First-principles data

Task: estimate the DFT (LDA) result for CaPbMg4S6O24 [P-3] (remark: doubtful).
Answer: mean electron mass 4.28 m_e

Task: estimate the PBE+D3(BJ) result for Mo2TeS3 [#8] (remark: doubtful).
Answer: mean electron mass 0.57 m_e